Calculated properties

Formula  Symmetry  Theory  Result
VCuZn₆  P4/mmm  r²SCAN  shortest Cu–Zn bond length 2.63 Å; shortest Zn–Zn distance 2.63 Å; shortest V–Zn bond length 2.70 Å
TiNb₄Mo₃  Pmmm  r²SCAN  interband imaginary permittivity ε″ at 3 eV 19; interband imaginary permittivity ε″ at 5 eV 20
V4MnFe  C2/m  r²SCAN  d(log moment)/d(log volume) 4.25; bulk modulus under hydrostatic loading 103 GPa
MnNiAu  Imm2  r²SCAN  average Bader charge of Mn 0.84 e; average Bader charge of Ni -0.11 e; average Bader charge of Au -0.73 e
Ba₂YCr₂F₁₁  P3₂  r²SCAN+U  elastic stiffness constant C15 -0.9 GPa
Y₄N₂S₃  C2/m  r²SCAN with spin–orbit coupling  spin splitting ΔEVB 0.00 meV; coefficient α of the SOC-induced valence-band spin splitting 0.00 eV Å; CB spin splitting 0.00 meV; spin-splitting coefficient α for conduction electrons 0.00 eV Å
Li₄HP₅O₁₅  P-1  r²SCAN  electron effective mass along a direction 9° from [001] 0.50 m_e; electron effective mass at 8° from [110] 0.56 m_e; electron effective mass at 9° from [1−10] 0.72 m_e
La₂Ni₃Ga₆  P-62m  r²SCAN  wavelength of the dip in R(λ) 560 nm; reflectance at the dip 43 %